Simulation summary

compound  symmetry  functional  result  expt.
KY2MnO5  Immm  r²SCAN+U  volume 13.5 Å³/atom  -
CaUCoSi6  P4mm  r2SCAN  formation energy -0.29 eV/atom  -
rutile CrO2  -  r²SCAN+U  largest atomic moment 1.91 μB; magnetisation 0.82 T; size of the spin polarisation at Fermi level 100 %; lead of parallel spins over the best other order 167 meV per magnetic atom  saturation magnetisation = 0.647 T (rutile, 293 K)
cubic LiCaH3  Pm-3m, No. 221  r2SCAN  net magnetic moment 0.00 μB/atom  -
KBa3(N3)Te3  P2/m  HSE06  theoretical least direct gap 2.45 eV  -
FeB-type GdCu (010)  -  PET-MAD, on a structure that it relaxed and DFT didn't  adsorption energy of N by a learned potential, which relaxed the structure -2.76 eV  -
hexagonal BeTe  P63mc, No. 186  r²SCAN+rVV10  volume 22.4 Å³/atom  -
Au3InBi  P21/c  r²SCAN+rVV10  energy above competing phases 40 meV/atom; states at Fermi level 0.37 per eV per atom  -